Simulation summary

formula & symmetry & case & theory & result \\
\hline
In2Ga2TeSe3Cl4 & P1 & - & HSE06 hybrid DFT & calculated energy gap 3.1 eV \\
ZnSnO$_2$ & No. 84 & - & r²SCAN+rVV10 & elastic shear modulus 21 GPa; E 56 GPa \\
ZnGa2SnN4 & Pc & (010) surface & r2SCAN meta-GGA & ionisation energy 5.7 eV \\
Tl$_2$Zn$_3$Te$_4$ & No. 72 & - & r²SCAN+rVV10 & calculated energy gap 0.6 eV \\
Pb$_2$Se$_5$ & No. 18 & - & r²SCAN+rVV10 & B$_0$ 23 GPa \\
2H-VTe2 & P63/mmc & (0001) surface & r²SCAN+D4 & ionisation energy 5.3 eV \\
hafnium oxysulfide & No. 87 & - & r²SCAN+rVV10 & magnetic moment per atom 0.0 μB per atom \\
Mn$_2$Sb$_2$S$_5$ & No. 12 & - & r²SCAN+rVV10, with PBEsol+U's ε∞ & frequency of the highest optical mode at the Γ point (LO–TO splitting included) 281 cm-1; largest principal refractive index 4.75 \\
Sr$_3$AgHBrF$_3$(001) surface & No. 59 & - & r2SCAN meta-GGA & γ$_{surf}$ 0.1 J m-2 \\
MoSi$_2$N$_4$ & No. 160 & - & r2SCAN meta-GGA & r2SCAN electronic dielectric constant 6.97 \\
LiFeAl$_4$O$_8$ & No. 216 & - & r²SCAN+U & ΔE$_f$ -3.0 eV per atom \\
BaAcGaTiO$_6$ & No. 216 & - & r²SCANh & total (electronic + ionic) dielectric constant 44 \\
FeNi$_2$Pd & No. 123 & - & r2SCAN meta-GGA & maximum local magnetic moment 3.34 Bohr magnetons; magnetization 1.25 T; absolute DOS spin polarization at E$_F$ 52 %; lowest energy among non-FM spin configurations, referenced to FM 105 meV per magnetic atom \\
Mo$_5$NiSi$_2$ & No. 115 & - & r2SCAN meta-GGA & magnetic moment per atom 0.0 μB per atom \\
Sr$_2$Br$_3$F$_{13}$(100) surface & No. 2 & - & r2SCAN meta-GGA & ionisation energy 7.7 eV \\
Zr$_6$TeS$_{17}$ & No. 6 & - & r²SCAN+rVV10 & mass density 3.91 g/cm³; cohesive energy 5.15 eV per atom \\
HgTe$_5$ & No. 154 & - & r2SCAN meta-GGA & ΔE$_f$ 0.0 eV per atom \\
Cs2Sr2SbAsO6 & P-3 & - & r2SCAN meta-GGA & mass density 4.71 g/cm³; E$_{hull}$ (compound itself excluded from the hull) -14 meV per atom; cohesive energy 4.47 eV per atom \\
Zn4As2Br3 & Pa-3 & - & r2SCAN meta-GGA & elastic shear modulus 24 GPa; E 59 GPa \\
Mg$_3$B$_5$C & No. 189 & - & r²SCAN with the coupling to phonons & linear specific heat coefficient γ$_{el}$ (r2SCAN, incl. any SOC correction) 3.70 mJ/(mol K²) \\
Hf$_2$ZrB$_2$C$_2$ & No. 160 & - & r2SCAN meta-GGA & calculated energy gap 0.0 eV \\
Mg3CoO4 & R-3m & - & r²SCAN+U & B$_0$ 173 GPa \\
Ti$_2$NiB$_2$ & No. 65 & - & DFT (PBEsol) & direction-averaged CLTE (PBEsol, full QHA, T = 300 K) 7.1 ppm/°C; fraction of the positive expansion contribution compensated by NTE modes (mode Grüneisen parameter γ$_i$ < 0) at 300 K, calculated with PBEsol 0.00 % \\
GaMoF$_6$ & No. 148 & - & r²SCAN+U+rVV10 & elastic shear modulus 34 GPa; E 81 GPa \\